Simulation summary

amorphous Al2O3 between TiN(001) electrodes with 5.2 more O per nm², added Si atom (bonded to 5 O at 1.71 to 1.84 Å; 2.2 Å into the amorphous Al2O3 from the electrode's outer plane) at Si on Al's site (2.2 Å into the amorphous Al2O3 from the electrode's outer plane) in a stack by LAK ΔSCF on r2SCAN geometries (remark: atoms' shifts narrowly missed their lab check; one small model of the interface; the stack has a lower, rebuilt form; the oxide's binding energies are probably too high) -> Si 2p BE (vs. E_F, calibrated to one measured line) 103.03 eV